DFT results

| crystal | space group | method | remark | formation energy per atom [eV atom⁻¹] |
|---|---|---|---|---|
| tetragonal ordered Ir2Mg0.5Zn0.5Al | I4/mmm, No. 139 | OFR2 | - | -0.6 |
| orthorhombic MgO4Os | Cmmm, No. 65 | MS-B86bl | - | -1.4 |
| monoclinic KO3Tc | P2_1/m, No. 11 | DFT-HSE06 | doubtful: it includes the strain energy of another functional's geometry | -1.7 |
| tetragonal AuNiTi2 | P4mm, No. 99 | BEEF-vdW | doubtful: it includes the strain energy of another functional's geometry | -0.3 |
| monoclinic ordered PdGeS2Te0.5Se0.5 | Cm, No. 8 | mBEEF | doubtful: it includes the strain energy of another functional's geometry | -0.4 |
| tetragonal AgCuGeTe4Zn | I-4, No. 82 | DFT-HSE06 | - | -0.3 |
| hexagonal Ca5Ir3S12 | P-62m, No. 189 | DFT-r2SCAN | - | -1.3 |
| YPtP | P-6m2 | DFT-HSE06 | doubtful: it includes the strain energy of another functional's geometry | -1.6 |
| orthorhombic BaMgO2 | Pnma, No. 62 | DFT-r2SCAN | - | -2.8 |
| W6P5N | P-62m | vdW-DF2 | doubtful: it includes the strain energy of another functional's geometry | 0.0 |
| YSc4In2N7 | C2/m | PET-OMat-S (machine-learned potential) | - | -1.3 |
| monoclinic Hf2Mo3Si4 | P2_1/c, No. 14 | rev-vdW-DF2 | doubtful: it includes the strain energy of another functional's geometry | -0.6 |
| Ta3W | R-3m | PET-MAD-S 1.6 (machine-learned potential) | - | 0.0 |
| alpha′-Ag3In | - | DFT-HSE06 | doubtful: it includes the strain energy of another functional's geometry | -0.1 |
| YCuSi | P63/mmc | DFT-r2SCAN | - | -0.7 |
| hexagonal rubidium nickel tribromide (RbNiBr3) | P6_3/mmc, No. 194 | SevenNet-l3i5 (machine-learned potential) | not the ground state | -1.0 |
| GdRu4Sn6 | I-42m | DFT-HSE06 | doubtful: it includes the strain energy of another functional's geometry | -0.4 |
| cubic ordered PuAs0.75P0.25 | Pm-3m, No. 221 | SevenNet-0 (machine-learned potential) | - | -1.2 |
| monoclinic ClI3In2RbTl | Pm, No. 6 | DFT-HSE06 | - | -1.0 |
| orthorhombic CoEuO3 | Pnma, No. 62 | DFT-HSE06 | doubtful: it includes the strain energy of another functional's geometry | -2.2 |
| monoclinic Au2CuSn4 | C2/m, No. 12 | DFT-PBEsol | - | -0.2 |
| Pb8Sn2S8TeSe | Amm2 | revTPSS | doubtful: it includes the strain energy of another functional's geometry | -0.5 |
| tetragonal ordered TaW0.2Mo0.8 | P4/mmm, No. 123 | DFT-PBEsol | - | -0.2 |
| HfNiGe | Pnma | DFT-r2SCAN | - | -0.8 |